Simulation summary

Within GGA-PBEsol, Ba2AlGa3O8 (P1) is found to have an elastic Debye temperature of 355.1 K.

hexagonal KScO2 (No. 194) was studied in LDA, where its static permittivity equals 15.2.

Within GGA-PBEsol, trigonal Al6N5As (No. 157) is found to have a static permittivity of 11.5.

PbHg3TeSe3 (Cm) (on the lattice of CdHg3TeSe3) was studied in LDA, where its calculated smallest direct gap equals 0.695 eV.